Calculated properties

A Zn atom (bonded to 4 O at 1.90 to 2.01 Å) (the higher in coupling of 2 such) in a-InGaZnO₄ (cooling rate 270 K/ps) (quenched structure 5, no defects) was studied in DFT (r2SCAN) (remark: such values missed their lab check; a learned potential made the glass), where its C_Q (e²qQ/h) of ⁶⁷Zn equals 19.5 MHz and its EFG asymmetry parameter η equals 0.36.